With r²SCAN with semicore states, we obtain for an O atom (bonded to 2 In, 1 Ga and 1 Zn at 1.90 to 2.27 Å) (the higher in coupling of 2 such) in a-InGaZnO$_4$ cooled at a rate of 3 × 10¹² K/s (defect-free, melt-quenched sample 8) (remark: such values missed their lab check; a learned potential made the glass) a NQCC C_Q for ¹⁷O of -1.43 MHz.